DFT results

We ran r2SCAN meta-GGA on CrCdO6I (P-31c) (no spin) (remark: doubtful) and found that its E − E(FM start) is 2022 meV per Cr atom.